Relaxed structures from a DFT study of MgZnO2 (Pmc21) with Nb on 12.5% of the Mg sites (2.6×10²¹ cm⁻³); ordered alloy, periodic array of neutral dopants, at the undoped r2SCAN lattice

They can include metastable forms, forms that only their symmetry keeps from distorting, and reference structures, such as a clean host or a free molecule. Many lattices were held, and may come from another functional.

A doped cell (7 Mg, 1 Nb, 16 O and 8 Zn atoms, net moment 2.1 μB), relaxed in r2SCAN on the undoped crystal's lattice:
32
Lattice="0 -5.614 5.1527 0 5.614 5.1527 -6.5291 0 -5.1527" pbc="T T T"
O -4.875 -1.887 -1.976
Zn -4.871 -1.79 -0.005
Mg -3.315 0.943 -0.003
Zn -4.852 3.694 -0.012
O -4.783 -3.68 0.613
O -3.233 -0.898 0.622
O -4.933 1.831 0.589
O -1.746 1.934 0.613
Zn -1.613 -3.773 2.594
Zn -4.83 -3.706 2.642
Mg -3.258 -0.952 2.581
Mg 0 -1.048 2.635
Zn -4.916 1.841 2.594
Zn -1.699 1.908 2.642
Mg -3.271 4.662 2.581
O 0 0.895 3.019
O -3.252 -4.711 3.198
O -1.654 -1.887 3.177
O -4.901 -1.833 3.165
O -3.277 0.903 3.198
O -1.628 3.781 3.165
Zn -1.658 -1.79 5.148
Mg -3.214 0.943 5.15
Mg 0 0.954 5.06
Zn -1.677 3.694 5.14
Nb 0 -4.669 5.485
O 0 -0.889 5.748
O -1.596 1.831 5.741
O -3.296 -0.898 5.774
O 0 4.562 5.805
Mg 0 -0.927 7.736
O 0 0.912 8.479
